1. CoMoVTi (space group F-43m, no. 216): optB88-vdW atomic volume 13.6 A^3/atom
2. Al3Ga2InAs6 (space group P3m1, no. 156), +1.5% biaxial strain in the (0001) plane: HSE06 atomic volume 24.4 A^3/atom
3. PdFrSe2 (space group Cmcm, no. 63): r2SCAN+D3(BJ) (remark: doubtful: it relaxed to a cell whose proportions differ from the given one's by over 8%) atomic volume 39.3 A^3/atom
4. AlIn3Sb2As2 (space group R3m, no. 160), +2.4% biaxial strain in the (0001) plane: r²SCAN atomic volume 31.3 A^3/atom